[MACE-MPA-0 (machine-learned potential)] CaCe2ZrO6 in #148: K0 = 88 GPa
[HSEsol] LiAgAl2Te4 in #82: K0 = 40 GPa